{"compound": "Mg8PSe7", "space_group": "Cm", "system": "far pair", "method": "r2SCAN+D3(BJ)", "total spin moment ms of the cell [μB]": 2, "highest spin magnetic moment among all atomic sites [μB]": 0.329}